DFT results

HSE06 on r²SCAN geometries predicts that BaTiO₃ (P4mm) (tetragonal perovskite structure, in shear on (010) along [001], other stresses relaxed) (remark: the same calculation in r2SCAN missed its lab check; in r2SCAN the structure is unstable, or nearly so, even before it's strained; earlier instabilities weren't tested) has an estimated ideal shear strength (ISS) at the peak strain from r2SCAN of 8.45 GPa.